DFT results

formula & space group & case & method & remark & formation energy with the Fermi level at midgap [eV] \\
\hline
AuFO & R$\bar{3}$ & Li$_\text{i}$ center, in equilibrium with the competing phases the host would decompose into & r²SCAN with HSE06 band edges & further charges may be stable & 0.73 \\